Compound; Case; Method; Remark; Solution energy (taking up bixbyite Sc2O3 and giving off monoclinic HfO2) [eV per Sc]; Change on doping in the vacuum-level step (face near the dopants minus far face) [eV]
m-HfO₂ (-111) slab in vacuum (P21/c, 6 cation layers); Sc-doped in the top cation layer, 2 Sc on Hf sites and 1 oxygen vacancy per 44 Å², unpassivated; r2SCAN+rVV10; not checked against measurements; 0.024; -0.84